Calculated properties

Formula & Space group & System & Functional & Result \\
\hline
tetragonal InAsS$_{4}$ & I-4 & - & r2SCAN+rVV10 and r2SCAN & strongest Raman line 272 cm-1; strongest Raman line percent of area 28; strongest Raman line efficiency 2600 ×10⁻⁹ per cm per sr; total Raman efficiency 9100 ×10⁻⁹ per cm per sr; mean electronic permittivity 5.52 \\
hexagonal BaSrAs$_{2}$ & P-62m & 300 K & r2SCAN+rVV10 & lattice thermal conductivity (a) 3.0 W/(m K); lattice thermal conductivity (b) 3.0 W/(m K); lattice thermal conductivity (c) 3.2 W/(m K) \\